Computed values

Sr2ScPd3Sb4 [P-4m2] by r2SCAN → mean Bader charge (Sr) 1.44 e, mean Bader charge (Sc) 1.52 e, mean Bader charge (Pd) -0.75 e, mean Bader charge (Sb) -0.54 e
Y-Ga-Bi compound Y₂GaBi [Cmcm, #63] by r2SCAN+rVV10 → mean Bader charge (Y) 1.63 e, mean Bader charge (Ga) -1.52 e, mean Bader charge (Bi) -1.74 e
Al₄TiO₈ (aluminum titanium oxide) [C2/m, #12] by r2SCAN → mean Bader charge (Al) 2.58 e, mean Bader charge (Ti) 2.39 e, mean Bader charge (O) -1.59 e
Ti₄Zr₂C₃S₃ [C2/c, #15] by r2SCAN → mean Bader charge (Zr) 1.85 e, mean Bader charge (Ti) 1.65 e, mean Bader charge (C) -2.09 e, mean Bader charge (S) -1.33 e
La-Mg-Sn compound La₂MgSn₂ [P4/mbm, #127] by r2SCAN → mean Bader charge (La) 1.30 e, mean Bader charge (Mg) 0.87 e, mean Bader charge (Sn) -1.74 e
Sc-Pd-Ag-Zn compound Sc₄PdAgZn₂ [R-3m, #166] by r2SCAN → mean Bader charge (Sc) 1.52 e, mean Bader charge (Pd) -2.04 e, mean Bader charge (Ag) -1.61 e, mean Bader charge (Zn) -1.22 e
Co3FeO8 [Cc] by r2SCAN+U → mean Bader charge (Co) 1.68 e, mean Bader charge (Fe) 1.98 e, mean Bader charge (O) -0.88 e
RbBiO₂ (rubidium bismuth oxide) [C2/c, #15] by r2SCAN → mean Bader charge (Rb) 0.84 e, mean Bader charge (Bi) 1.70 e, mean Bader charge (O) -1.27 e